Computed values

Crystal & Symmetry & Functional & Bulk modulus [GPa] \\
\hline
monoclinic Dy$_2$Nb$_3$Si$_4$ & P2$_1$/c & r2SCAN meta-GGA & 148 \\
orthorhombic Th$_2$FeB$_{10}$ & Pbam & r2SCAN meta-GGA & 216 \\
Ta2BS & P63/mmc & DFT (PBEsol) & 213 \\
Fe3C-type Pd$_3$Si & - & r2SCAN meta-GGA & 175 \\
cubic MgZrF$_6$ & - & r2SCAN meta-GGA & 81 \\
monoclinic Mg$_4$Al & C2/m & r2SCAN+rVV10 & 46 \\
trigonal CaAs$_2$O$_6$ & P-31m & r2SCAN+rVV10 & 138 \\
rhombohedral ZnNiPt$_2$O$_6$ & R3 & r2SCAN meta-GGA & 196 \\